Task: estimate the RPBE//rev-vdW-DF2 result for the conversion of H$_{2}$O* + O* into 2 OH* on the Cu(111) slab (remark: a lower minimum lies just before the saddle).
Answer: ΔE‡ from the separately adsorbed reactants 0.08 eV

Task: estimate the optB88-vdW//rev-vdW-DF2 result for the reaction cyclo[C(CCHO)CCHCHCH]* + O* → cyclo[C(CCO)CCHCHCH]* + OH* on Rh(211) (remark: the same calculation in rev-vdW-DF2 missed its lab check).
Answer: ΔE‡ from the separately adsorbed reactants 1.33 eV

Task: estimate the optB88-vdW//rev-vdW-DF2 result for CH* + O* → OH* + C* on the Mo(110) surface (remark: the same calculation in rev-vdW-DF2 missed its lab check).
Answer: ΔE‡ from the separately adsorbed reactants 2.10 eV

Q: What does optB88-vdW//rev-vdW-DF2 give for the reaction Ru(dmpd)* + O* → Ru(CH3C(CH2)CHC(CH2)CH2)* + OH* on Ru(10-15) (dmpd: 2,4-dimethylpentadienyl) (remark: the same calculation in rev-vdW-DF2 missed its lab check)?
A: The ΔE‡ from the separately adsorbed reactants is 1.79 eV.

Task: estimate the r2SCAN+rVV10//rev-vdW-DF2 result for the reaction H2* + I* → HI* + H* on Al-terminated θ-CuAl2(001) (remark: the same calculation in rev-vdW-DF2 missed its lab check; only an estimate, as no saddle converged).
Answer: ΔE‡ from the separately adsorbed reactants 1.56 eV

Task: estimate the RPBE//rev-vdW-DF2 result for the step in which adsorbed SiH$_{4}$ and adsorbed Cl react to give adsorbed SiH$_{3}$ and adsorbed HCl on W(110) (remark: only an estimate, as no saddle converged).
Answer: ΔE‡ from the separately adsorbed reactants 1.99 eV

Task: estimate the RPBE//rev-vdW-DF2 result for the reaction Ni(EtCp)* + H* → Ni* + EtCpH* on Ni(111) (EtCpH: 1-ethylcyclopentadiene) (remark: only an estimate, as no saddle converged).
Answer: ΔE‡ from the separately adsorbed reactants 2.13 eV

Task: estimate the rev-vdW-DF2 result for the reaction ZrI4* + H* → ZrI3* + HI* on Si-terminated ZrSi2(021) (axes c < a < b) (remark: this method missed its lab check; the saddle is mainly another motion than the bond's breaking).
Answer: ΔE‡ from the separately adsorbed reactants 1.87 eV

Task: estimate the optB88-vdW//rev-vdW-DF2 result for the reaction tmeda* + O* → CH3N(CH3)CH2CHN(CH3)CH3* + OH* on Co(0001) (tmeda: tetramethylethylenediamine) (remark: the same calculation in rev-vdW-DF2 missed its lab check; a lower path, on which other bonds change too, may exist).
Answer: ΔE‡ from the separately adsorbed reactants 1.46 eV

Task: estimate the optB88-vdW//rev-vdW-DF2 result for the formation of Ta(NH)I$_{4}$* and HI* from Ta(NH)I$_{5}$* and H* on the nitrogen-terminated (10$\bar{1}$1) facet of ε-TaN (remark: the same calculation in rev-vdW-DF2 missed its lab check; a pose with a barely broken bond is lower; the barrier may be far too high, as the path may not begin at the reactant's lowest pose; probably too high; only an estimate, as no saddle converged).
Answer: ΔE‡ from the separately adsorbed reactants 2.21 eV

Q: What does r2SCAN+rVV10//rev-vdW-DF2 give for the reaction Ir(CH2CHCHCH2)* + O* → Ir(CH2CHCCH2)* + OH* on Ir(111) (remark: the same calculation in rev-vdW-DF2 missed its lab check)?
A: The ΔE‡ from the separately adsorbed reactants is 1.79 eV.

Q: What does r2SCAN+rVV10//rev-vdW-DF2 give for the reaction MoF* + H* → Mo* + HF* on Mo/Si-terminated tetragonal MoSi2(110) (remark: the same calculation in rev-vdW-DF2 missed its lab check; the saddle is only one stage's, and another may be higher; DFT didn't follow the whole path)?
A: The ΔE‡ from the separately adsorbed reactants is 1.90 eV.

Task: estimate the rev-vdW-DF2 result for the reaction TiCpCl3* + Si* → TiCpCl2* + SiCl* on Si-terminated C54-TiSi2(111) (remark: this method missed its lab check; the surface itself rearranges; the barrier may be too low, as DFT didn't follow the whole path; DFT didn't follow the whole path; the saddle is mainly another motion than the bond's breaking).
Answer: ΔE‡ from the separately adsorbed reactants 0.46 eV

Task: estimate the rev-vdW-DF2 result for the reaction Ni(tmeda)Cl2* + Si* → Ni(tmeda)Cl* + SiCl* on Ni-terminated δ-Ni2Si(100) (axes b < a < c) (tmeda: tetramethylethylenediamine) (remark: this method missed its lab check; the surface itself rearranges).
Answer: ΔE‡ from the separately adsorbed reactants 0.81 eV